r²SCAN gives the 12 In atoms in amorphous In-Ga oxide (In:Ga = 1:5) (defect-free, quenched sample 3) (remark: not checked against measurements; a learned potential made the glass) a one-sigma scatter of initial-state 1s BE shifts among In atoms of 0.34 eV, a minimum initial-state ΔBE(In 1s) referenced to the average BE of -0.41 eV and an initial-state EB,max − ⟨EB⟩ for the In 1s level of these atoms of 0.55 eV.
HSE predicts that the (Hf_{Si}–C_{O}) defect complex in low quartz (silicon(IV) oxide) (minimum-energy configuration at every charge state) (remark: depends on the cell's size; the pair may not be bound; the supercell may bias an open shell's anisotropy; its two charges lie on unlike sites or axes; not checked against measurements) has a Fermi level above EV at which the stable charge state changes between +1 and 0, for a hydrostatic volume change of -1.5% of 3.054 eV, a Fermi level above EV at which the stable charge state changes between +1 and 0, for a hydrostatic volume change of +1.5% of 2.907 eV, a Fermi level above EV at which the stable charge state changes between +1 and 0, with -2% biaxial strain in the (001) plane of 3.057 eV, a Fermi level above EV at which the stable charge state changes between +1 and 0, with +2% biaxial strain in the (001) plane of 2.858 eV, an ε(+1/0) − E_VBM for the lowest-energy orientation under [100] uniaxial stress at -1% strain of 3.023 eV and an ε(+1/0) − E_VBM for the lowest-energy orientation under [100] uniaxial stress at +1% strain of 2.988 eV.
r²SCAN predicts that an ordered alloy with aluminum at a site fraction x = 1/8 on the indium sublattice of InP (indium monophosphide) (space group No. 216) (neutral In7AlP8 supercell, space group F-43m, (111)[11-2] shear, all other stress components relaxed) has a stored elastic energy under 42% shear deformation of 236.2 meV atom⁻¹ and a stored elastic energy under 45.5% shear deformation of 263.0 meV atom⁻¹.
optB88-vdW//rev-vdW-DF2 predicts that Ru(dmbd)(CO)3 adsorbed on Ru(10-15) precovered with 5.9 CO per nm² (1.69 nm² cell, dmbd: 2,3-dimethylbutadiene) (remark: the same calculation in rev-vdW-DF2 missed its lab check on clean surfaces) has an energy of adsorption (negative = exothermic) of -4.26 eV.
HSE predicts that the (N_{O}–N_{O}) defect complex in A-type lanthanum sesquioxide (charge +1, spin 1/2, on the O site with 6 La at a mean 2.73 Å and the O site with 4 La at a mean 2.39 Å, about Cs symmetry, nucleus: O with 4 La at 2.35 to 2.43 Å, 4.96 Å from the atom with the most spin) (remark: this charge is never the stable one) has a ¹⁷O Fermi contact term of -2.86 MHz, an axial component of the ¹⁷O hyperfine tensor, (A∥ − A_iso)/2 of -0.76 MHz, a nuclear quadrupole coupling constant of ¹⁷O of -0.56 MHz, a ηQ of 0.02, a spin density integrated over the atom's Voronoi cell of 0.004 electrons and a net p-electron spin within the atom's projector augmented-wave sphere of 0.003 electrons.
r2SCAN+rVV10 predicts that tetragonal (P42/nmc) HfO2 with Al on 3.12% of the cation sites and H on 1.56% of the anion sites (stress-free, one quasi-random Hf31AlO63H cell) (remark: the tetragonal cell is distorted, and is tetragonal only on average) has an average Bader charge per Al atom of 2.59 e, an average Bader charge per Hf atom of 2.73 e, an average Bader charge per O atom of -1.38 e and an average Bader charge per H atom of -0.63 e.
r²SCAN predicts that GaSb (gallium(III) antimonide) (space group No. 216) ((110) equi-biaxial tensile straining with free Poisson relaxation perpendicular to the plane) has a change in volume when biaxially strained by 12% of 20.7 %, a change in volume when biaxially strained by 14% of 24.3 %, a change in volume when biaxially strained by 16% of 27.8 % and a change in volume when biaxially strained by 18% of 31.1 %.
HSE predicts that a Rh_{Zr} center in HfZrO4 (hafnium zirconate) (space group No. 65) (μi = μi(pure element) for every species) (remark: a hybrid suits this metal reservoir poorly; not checked against measurements) has a defect formation energy at mid-gap of 8.23 eV, a lowest-formation-energy charge state at midgap of -1 e, an energy of formation for net charge +2 with the electron chemical potential at the VBM of 7.94 eV, an energy of formation for net charge +1 with the electron chemical potential at the VBM of 8.23 eV, an energy of formation for net charge 0 with the electron chemical potential at the VBM of 9.19 eV and an energy of formation for net charge -1 with the electron chemical potential at the VBM of 10.91 eV.
RPBE//rev-vdW-DF2 predicts that splitting of chemisorbed CH3CH2CH2C into adsorbed CH3CH2CHC and a hydrogen adatom on Al-terminated Ni2Al3(10-11) has an Ea from the adsorbed reactant of 1.20 eV.
harmonic transition-state theory on r2SCAN+rVV10//rev-vdW-DF2 gives the reaction SiFN(CH3)2* → N(CH3)2* + SiF* on Co/Si-terminated CoSi2(110) (remark: the same calculation in rev-vdW-DF2 missed its lab check on barriers) a log10 of the reverse rate constant in s⁻¹ at 300 °C, per site at unit coverages of 1.0.
DD-PBE0 on HSE06 geometries predicts that Co on Ti's site in rutile TiO2 (space group P42/mnm) (charge +1, spin 1, about C1 symmetry, nucleus: O with 3 Ti at 1.93 to 1.99 Å, 2.83 Å from the atom with the most spin, mean of 2 alike) (remark: this charge is never the stable one) has a ¹⁷O Fermi contact term of -1.36 MHz, an axial component of the ¹⁷O hyperfine tensor, (A∥ − A_iso)/2 of -1.53 MHz, a nuclear quadrupole coupling constant of ¹⁷O of 1.44 MHz and a spin density integrated over the atom's Voronoi cell of 0.016 electrons.
PBEsol on r2SCAN geometries gives vacancy-assisted sodium migration in Ti2N (dititanium nitride) (space group No. 136) (Ti-site substitutional–vacancy pair, vacancy also on the Ti site) (remark: not checked against measurements; activation energies built on it missed their lab check) an activation energy for migration in the [001] direction of 2.34 eV, an upper bound on the migration barrier for three-dimensional diffusion of 2.61 eV and a highest saddle-point energy for solute jumps, relative to the most stable solute–vacancy pair of 0.84 eV.
HSE06 on r2SCAN geometries gives a Ga atom (bonded to 5 O; 3.59 Å from the defect) at an O vacancy (charge 0; the missing O was bonded to 3 Ga; nearest metals Ga at 1.6 Å, Ga at 1.7 Å, Ga at 2.1 Å, Zn at 2.8 Å and Ga at 3.0 Å) in gallium zinc oxide (amorphous, 5 Ga per 1 Zn) (remark: such values missed their lab check; a learned potential made the glass) a ⁷¹Ga quadrupolar coupling constant C_Q of 22.6 MHz.
PBEsol on r2SCAN geometries gives vacancy-assisted calcium migration in Nb4N3 (space group No. 139) (Nb-site substitutional–vacancy pair, vacancy also on the Nb site) (remark: the same calculation in r2SCAN missed its lab check) a Q at fixed vacancy concentration of 3.42 eV.
transition-state theory on r2SCAN+rVV10 gives Zn/Zn(0001), single adatom at a B-type step (remark: this method missed its lab check on barriers) a step-edge diffusion hop rate per path along the lower side of the step at 25 °C of 5.1e+07 s⁻¹, a step-edge diffusion hop rate per path along the lower side of the step at 100 °C of 4.5e+08 s⁻¹, a step-edge diffusion hop rate per path along the lower side of the step at 250 °C of 5.3e+09 s⁻¹ and a step-edge diffusion hop rate per path along the lower side of the step at 400 °C of 2.1e+10 s⁻¹.
r²SCAN predicts that the V_Ti–He complex in TiSi2 (titanium disilicide) (space group No. 63) (remark: not checked against measurements) has a log10 of the vacancy-to-host-atom ratio at which half of the helium is trapped at 100 °C of -40.9, a log10 of the vacancy-to-host-atom ratio at which half of the helium is trapped at 400 °C of -23.1 and a log10 of the vacancy-to-host-atom ratio at which half of the helium is trapped at 800 °C of -14.8.
DD-r2SCAN predicts that the (O_{i}–Hf_{In}) defect complex in InGaZnO4 (indium gallium zinc oxide) (space group No. 10) (ordered cation arrangement, at the In site with 6 O nearest neighbours, mean distance 2.19 Å, net magnetization 1 μB in charge state 0 and 0 μB in charge state -1) (remark: one charge is never the lowest (negative U); such values missed their lab check) has a lattice relaxation energy in charge state 0, starting from the relaxed structure of charge state -1 of 1.46 eV, a Huang–Rhys factor in charge state 0, starting from the geometry of charge state -1 of 41, an effective phonon energy ħΩ in charge state 0, along the 0/-1 configuration coordinate of 32 meV, a lattice relaxation energy in charge state -1, starting from the relaxed structure of charge state 0 of 1.79 eV, a Huang–Rhys factor in charge state -1, starting from the geometry of charge state 0 of 54 and an effective phonon energy ħΩ in charge state -1, along the 0/-1 configuration coordinate of 31 meV.
HSE06 on r2SCAN geometries predicts that an O atom (bonded to 3 Ga at 1.88 to 1.97 Å) in gallium zinc oxide (amorphous, 1 Ga per 1 Zn) (quenched structure 5, no defects) (remark: such values missed their lab check; a learned potential made the glass) has a NQCC C_Q for ¹⁷O of 6.00 MHz.
(RPA+rSE)@PBEsol//r2SCAN+rVV10 gives the reaction O(surface) + H2S(g) → S(surface) + H2O(g) on initially bare rutile SnO2(110), after replacing 3.1 O per nm² by S (1.29 nm² cell) (remark: not checked against measurements; sensitive to the slab's thickness) a mean energy change of the reaction on going from zero to this coverage of -0.30 eV.
TASK gives P vacancy point defect near the junction of GaAs(001) and In0.5Ga0.5P lattice-coherent with it in the plane (6.3 Å deep in In0.5Ga0.5P from interface 1, site coordinated by 2 Ga and 2 In) (remark: one site in one model; shallow levels aren't counted; includes a wider rearrangement of the stack) a most stable defect charge state with the Fermi energy at the valence-band maximum of GaAs of 1 e and a q(EF = E_CBM), GaAs of -3 e.
r²SCAN gives an In atom (bonded to 6 O; 3.35 Å from the defect) at interstitial H (charge -1; as H on metal; nearest metals Zn at 1.9 Å, In at 1.9 Å, In at 2.1 Å, In at 3.1 Å and In at 3.2 Å) in amorphous oxide with a metal composition of In:Ga:Zn = 3:1:1 (remark: not checked against measurements; a learned potential made the glass; usually not the lowest form at this charge; includes a lasting rearrangement of the glass; without the cell's charged background, about 0.2 eV higher per unit of positive charge; with the core hole its sign may differ) an In 1s BE shift (initial state only) vs. mean In BE of the defect-free film of -0.17 eV and an initial-state In 1s core-level binding energy shift relative to the same atom in the defect-free structure of -0.01 eV.
r2SCAN + transition-state theory with a kT/h prefactor gives a Si dangling bond (backed by three Si, a model of the Pb1 centre) near the interface of Si4O5N2/Si(001) (1.0 Å into the Si from interface 2, total charge 0, reaction: Si-F → bare Si + F in a nearby bond) (remark: one path at one site in one model; the bonds that change differ from those named; may include a change elsewhere in the stack; not checked against measurements) a log10 of the forward rate per second at 125 °C of -17.6 and a log10 of the forward rate per second at 400 °C of -4.9.
r2SCAN+rVV10 gives an isolated Fe adatom on fully H-terminated diamond(111), one H per top C atom a shortest interatomic distance to H at the top of the lowest hopping barrier of 2.26 angstrom, an adatom z coordinate at the saddle point of the easiest hop, with the clean surface's topmost atom at z = 0 of 2.04 angstrom, a net atomic charge from Bader analysis at the saddle of the easiest hop of 0.03 e and an adatom spin moment magnitude (Hirshfeld) at the lowest-barrier hopping saddle point of 3.90 μB.
r2SCAN+rVV10 predicts that the etch step SF4(g) → 2 F (each on 1 Hf) + SF2 (on 1 O), with the surface's O-Hf formed, and Hf-O and Hf-O parted (SF4 breaking its S-F bond) on clean amorphous HfO2 surface (A = 1.19 nm² per surface cell) (remark: one patch of a glass that a learned potential made) has a zero-point correction to ΔEr, infinitely separated reactants to product of 0.00 eV.
B3LYP-D4/C-PCM predicts that the 2nd TS of Si-O scission in SiO2 wet etching (etchant HF, water solvent, cluster model Si(OH)F2-OSiH3) (4 further explicit waters, etchant at 1 mol/L, associative path; at this point: Si-O breaks and H transfer) has a Si(central)–O(leaving) bond length of 2.494 angstrom and a magnitude of the imaginary frequency ν‡ of 91 cm^-1.
DD-r2SCAN gives a Pt_{Ga} center in 3C-gallium monophosphide (μ_tot(q = +1) = 2 μB, μ_tot(q = 0) = 3 μB) (remark: the spin is unsure) a mass-weighted lattice relaxation ΔQ between the +1 and 0 charge states of 1.52 amu^½ Å and a largest atomic displacement between the +1 and 0 charge states of 0.08 angstrom.
r²SCAN gives (101) cleavage of ZrSi2 (zirconium disilicide) (space group No. 63) (C49-type (c < a < b setting), cleavage splitting one atomic layer between both surfaces, Si termination versus mixed Zr/Si termination) (remark: this cut was chosen for its relaxed work, and a flat one may break fewer bonds) a rigid decohesion energy at an opening of 0.15 Å of 0.114 J/m², a rigid decohesion energy at an opening of 0.3 Å of 0.388 J/m², a rigid decohesion energy at an opening of 0.45 Å of 0.759 J/m², a rigid decohesion energy at an opening of 0.56 Å of 1.038 J/m², a rigid decohesion energy at an opening of 0.6 Å of 1.140 J/m² and a rigid decohesion energy at an opening of 0.8 Å of 1.633 J/m².
r²SCAN gives an O atom (bonded to 1 Ga and 3 Zn; 3.16 Å from the defect) at an O vacancy holding one H (charge -1; as H on metal; the missing O was bonded to 1 Ga and 3 Zn; nearest metals Ga at 1.6 Å, Zn at 1.7 Å, Zn at 2.1 Å, Zn at 2.2 Å and Zn at 3.0 Å) in gallium zinc oxide (amorphous, 1 Ga per 5 Zn) (remark: not checked against measurements; a learned potential made the glass; it may ionize in a larger cell; metals trap two of the electrons, and in HSE06 such forms are almost never as stable as charge +1; without the cell's charged background, about 0.2 eV higher per unit of positive charge; with the core hole its sign may differ) an O 1s BE shift (initial state only) vs. mean O BE of the defect-free film of 0.07 eV and an initial-state O 1s core-level binding energy shift relative to the same atom in the defect-free structure of -0.39 eV.
HSE predicts that a Cr_{Zr} center in monoclinic zirconium(IV) oxide (charge 0, spin 1, about C1 symmetry, nucleus: Zr with 7 O at 2.04 to 2.28 Å, 3.1 Å from the atom with the most spin) (remark: not checked against measurements) has an e²qQ/h (⁹¹Zr) of -25.9 MHz and a ηQ of 0.45.
r2SCAN molecular dynamics predicts that the recoil ejection of Si from the surface of β-Si3N4(10-10), initially bare, with 2 N replaced by 3 O at 3.0 per nm² (Si given 21.42 eV along the outward surface normal, 2 Si-N and 2 Si-O bonds to the rest of the surface, Δz = 0.88 Å below the highest atom, 1.32 nm² cell, 0 K, single run) has a max. Si restoring force of 9.72 eV/Å, a vertical distance risen by Si at the point of strongest force of 0.63 angstrom, an off-normal flight angle at the point of Si escape of 40 degrees, a tangential kinetic energy of the silicon atom as it breaks free of the surface of 0.70 eV, a kinetic energy Ek of the slab as the silicon atom comes free of the surface of 2.61 eV and a largest slab-atom displacement at the moment the ejected Si comes clear of 1.83 angstrom.
ωB97M-V//ωB97X-D3(BJ) predicts that the gas-phase ligand exchange MoH3Cl + SiH4 → MoH4 + SiH3Cl (remark: not checked against measurements; the saddle lies below the separated products) has a TS enthalpy relative to isolated reactants (triplet surface, T = 298 K) of 66.9 kJ/mol.
optB86b-vdW on r2SCAN geometries predicts that a Cr_{Ta} center in TaN (tantalum(III) nitride) (space group No. 187) (remark: not checked against measurements) has a defect formation energy of dissolved Cr, chemical potentials fixed by bulk Cr and bulk Ta of 2.02 eV.